DFT results

crystal	symmetry	system	method	remark	result
F_O defect in a-In-Ga-Zn-O with a cation ratio of In:Ga:Zn = 3:2:1	-	mean over 3 sites with 2 In + 1 Ga + 1 Zn around the replaced O	HSE	a learned potential made the glass; not checked against measurements; some of its traps are shallow in r2SCAN, and may ionise in a larger cell	transition level below conduction band (+1/-1) -0.99 eV
the gas-phase reaction WEtCl5 → WCl5 + Et	-	-	a collision-limit estimate on ωB97M(2)//PBE0-D3(BJ)	not checked against measurements; spin-orbit coupling is treated only roughly	log10 of an upper bound on the high-pressure rate constant in s⁻¹ (400 °C) 11.9
non-crystalline InGaZnO4 formed by cooling at 3 kelvin per picosecond	-	O atom (of a hydroxyl; neighbours Ga at 1.89 Å (which has 4 O), Zn at 2.03 Å (4 O), Zn at 2.13 Å (5 O); H at 1.018 Å; 1.02 Å from the defect) at interstitial H (charge +1; as a hydroxyl; nearest metals Ga at 2.2 Å, Zn at 2.4 Å, Zn at 2.4 Å, Zn at 2.5 Å and In at 2.7 Å)	LAK with a full core hole on r²SCAN geometries	such values missed their lab check; a learned potential made the glass	shift of the onset of the O K-edge absorption (relative to the same atom without the defect) 1.86 eV; shift of the centroid of the O K-edge absorption (relative to the same atom without the defect) 1.02 eV
Cd-doped wurtzite ZnS with Cd on 16.7% of cation sites	-	stress-free, one quasi-random Zn40Cd8S48 cell	HSE	not checked against measurements	static permittivity perpendicular to c (at fixed strain) 8.24; static permittivity along c (at fixed strain) 8.78; optical permittivity perpendicular to c 5.09; optical permittivity along c 5.18
4H-SiC	P63mc, no. 186	carbon on the silicon site next to titanium substituting for silicon, 4H polytype, charge -1, C1 symmetry, local vibrational mode: the highest of 5, mostly of atoms other than the defect's C, in a phonon gap	RPBE at r²SCAN's lattice	its lab check passed, but had no case like this	harmonic wavenumber (96-site cell, one k-point) 706 cm-1
partially F-terminated AlN(0001) (three F to every four top Al atoms)	-	Cl atom (bonded to Si, and to Al of the surface; one of 2 alike) of intact adsorbed SiH2Cl2, coverage 1.00 per nm²	r²SCAN on r²SCAN+rVV10 geometries	the slab has an unscreened polarization field; at best metastable, as a reacted form is lower; a bond of the surface opens	Bader charge of Cl (ground state) -0.74 e; Bader charge of Cl (with the core hole, counting its charge) -0.03 e; adsorbate's gain of Bader electrons with the core hole (which overstates the charge transfer) 0.16
clean Ta(110)	-	surface Ta atom (bonded to 10 Ta, and to Si of the adsorbate; level with the adsorbate-free surface's top heavy atom) beside the adsorbed product of the step SiH4 → SiH3* + H*, coverage 0.81 per nm²	PBEsol ΔSCF on r²SCAN+rVV10 geometries	its lab check passed, but had no case like this; the product may have lower forms	core-level Ta 4f7/2 binding energy (from the Fermi level, calibrated to one measured line) 21.79 eV; core-level Ta 4f7/2 binding-energy shift (relative to the substrate's own line) 0.23 eV
amorphous multicomponent oxide with In, Ga and Zn cations in a mole ratio of 2:1:2	-	O atom (bonded to 1 In, 1 Ga and 2 Zn; 2.72 Å from the defect) at an O vacancy holding one H (charge -1; as H on metal; the missing O was bonded to 2 In and 1 Ga; nearest metals Ga at 1.6 Å, In at 1.6 Å, In at 2.8 Å, Ga at 3.2 Å and Zn at 3.5 Å)	r²SCAN	such values missed their lab check; a learned potential made the glass; it may ionize in a larger cell; metals trap two of the electrons, and in HSE06 such forms are almost never as stable as charge +1	quadrupole coupling C_Q of ¹⁷O -1.83 MHz; field-gradient asymmetry η 0.78
GaF3(01-12) at its fivefold site	-	reaction Ga* + NMe3(g) → Ga(NMe3)* at a top Ga atom (originally bonded to 5 F), 2.01 nm² cell	rev-vdW-DF2//r²SCAN+rVV10	not checked against measurements	reaction energy of the ligand's uptake -1.79 eV
orthorhombic-phase (100) Hf0.5Zr0.5O2 on top of a-SiO2	-	O vacancy (charge 0; 5.9 Å into the orthorhombic Hf0.5Zr0.5O2 from the interface; nearest its centre are Zr at 2.0 Å, Zr at 2.1 Å and Hf at 2.1 Å) in a stack	PBEsol on HSE06 geometries	atoms' shifts narrowly missed their lab check; one small model of the interface; the alloy is an ordered stand-in	initial-state O 1s binding-energy shift caused by the defect (mean over 2 atoms 2.8 Å from the defect's centre) 0.04 eV; initial-state O 1s binding-energy shift caused by the defect (mean over 2 atoms 2.9 Å from the defect's centre) 0.09 eV; initial-state O 1s binding-energy shift caused by the defect (mean over 2 atoms 3.0 Å from the defect's centre) 0.02 eV; initial-state O 1s binding-energy shift caused by the defect (one atom 3.1 Å from the defect's centre) 0.00 eV; initial-state Hf 4f binding-energy shift caused by the defect (one atom 3.3 Å from the defect's centre) -0.02 eV; initial-state O 1s binding-energy shift caused by the defect (one atom 3.4 Å from the defect's centre) 0.02 eV
WO2 on the Si-terminated tetragonal WSi2(112) surface at an initial O coverage of 12.9 atoms/nm²	-	1.24 nm² cell	optB88-vdW//rev-vdW-DF2	the same calculation in rev-vdW-DF2 missed its lab check on clean surfaces; the surface itself rearranges; the layer rearranges into a higher form than its reference, and a lower one may exist; may include a further rebuilding of the surface; the clean surface was searched harder than the layer	change in adsorption energy from the clean surface (positive if weaker) 1.81 eV
InAlP2 (P-4m2) with 1.56% of the P sites occupied by Se (3.4×10²⁰ cm⁻³)	-	ordered alloy, periodic array of neutral dopants, at the undoped r2SCAN lattice, no spin-orbit coupling	LAK on r²SCAN geometries	the same calculation in HSE06 missed its lab check	calculated change in the band gap (undoped host with as many electrons in jellium) 0.001 eV
amorphous In-Zn-O with In:Zn = 1:3	-	In atom (bonded to 5 O; 3.33 Å from the defect) (the higher in shift of 2 such) at an O vacancy holding two H (charge 0; as two H on metals; the missing O was bonded to 1 In and 3 Zn; nearest metals In at 2.0 Å, Zn at 2.1 Å, Zn at 2.1 Å, Zn at 2.3 Å and In at 3.3 Å)	r²SCAN	not checked against measurements; a learned potential made the glass; with the core hole its sign may differ	initial-state In 1s binding-energy shift (relative to its element's mean in the defect-free film) 0.43 eV; initial-state In 1s binding-energy shift (relative to the same atom without the defect) 0.02 eV
anatase TiO2	I41/amd	Y on Ti's site next to Y on Ti's site, charge -1, spin 1/2, about C1 symmetry, nucleus: Y with 6 O at 2.09 to 2.37 Å, part of the defect, 2.37 Å from the atom with the most spin	PBEsol on HSE06 geometries	the isotropic part lacks core polarization	isotropic ⁸⁹Y hyperfine coupling a 3.69 MHz; axial ⁸⁹Y hyperfine coupling b (A∥ = a + 2b) -0.35 MHz
germanium (100) surface (2×1) whose dimers each carry one hydrogen atom and one OH group, with all the groups on the same side of the row	-	surface Ge atom (bonded to 3 Ge, and to Cl of the adsorbate; 1.7 Å below the adsorbate-free surface's top heavy atom) beside reacted BCl3 (split into BCl2HO (with OH from the slab, with no bond to the surface) and Cl (on Ge)), coverage 0.78 per nm²	HSE06 ΔSCF on r²SCAN+rVV10 geometries	its lab check passed, but had no case like this; a 3p hole stands in for the 3d one; other products may be lower	core-level Ge 3d5/2 binding energy (from the vacuum level of the adsorbate-free surface, calibrated to one measured line) 34.58 eV; core-level Ge 3d5/2 binding-energy shift (relative to the substrate's own line) 0.62 eV
β-Si3N4(0001) with 6.0 NH2/nm² and 6.0 NH/nm²	-	band of the symmetric N-H stretch of weakly hydrogen-bonded NH2 bonded to Hf and Si (one mode per cell) at the reacting site after the step N-Hf(NH2)(NEtMe)2* + NH3 → N-Hf(NH2)2(NEtMe)* + HNEtMe (earlier: Hf(NEtMe)4 binds at N-H and loses NEtMe as HNEtMe, then NH3 replaces the grafted group's NEtMe with NH2, releasing HNEtMe), 1.5 nm² cell	r²SCAN+rVV10	such values missed their lab check in r2SCAN+rVV10; the product may have lower forms	harmonic wavenumber 3454 cm-1; harmonic wavenumber with D in place of H 2500 cm-1